Simulation summary

Q: What does DFT (PBEsol) give for Mg8SiGe3 (Pm-3m)?
A: The incompressibility is 54 GPa.